Task: estimate the r²SCAN+rVV10 result for the etch step *MoOCl3 + *Cl → MoOCl4(g) (the Mo is an adatom, and takes Cl from the terrace) on Mo(110) with its terrace covered by 3.6 Cl per nm² (1.12 nm² surface cell).
Answer: zero-point correction to the reaction energy (to the separated products) 0.00 eV

Task: estimate the r²SCAN + harmonic transition-state theory result for an O vacancy near the interface of amorphous HfO2 on amorphous SiO2 (0.8 Å into the amorphous SiO2 from interface 1, total charge 0, reaction: the O vacancy + H2 → 2 H on its cations) (remark: one path at one site in one model; the bonds that change differ from those named; may include a change elsewhere in the stack; only H's modes are counted; no tunnelling; not checked against measurements).
Answer: kinetic isotope effect on the forward rate, hydrogen over deuterium (at 125 °C) 1.6, kinetic isotope effect on the forward rate, hydrogen over deuterium (at 400 °C) 1.8, kinetic isotope effect on the reverse rate, hydrogen over deuterium (at 125 °C) 2.9 and kinetic isotope effect on the reverse rate, hydrogen over deuterium (at 400 °C) 2.0

Q: What does r²SCAN+rVV10 give for the reaction Al-O + H2O → Al-OH + H-O of one molecule with one Al-O bond in glassy Al$_2$O$_3$ (single typical site: bond length 1.78 Å, Al under attack with 5 O neighbors, departing O with 3 Al neighbors and angles to the bond of 129° and 136°) (remark: a learned potential made the glass)?
A: The theoretical gap of the cell at Γ (before the molecule comes) is 4.31 eV and the theoretical gap of the cell at Γ (with the molecule beside it, before it reacts) is 4.35 eV.

Q: What does RPBE ΔSCF on r²SCAN+rVV10 geometries give for a Cl atom (bonded to Al) of intact adsorbed AlCl on adsorbate-free Cu(111) (1.14 nm⁻² coverage) (remark: its lab check passed, but had no case like this)?
A: The core-level Cl 2p3/2 binding energy (from the Fermi level, calibrated to one measured line) is 199.10 eV.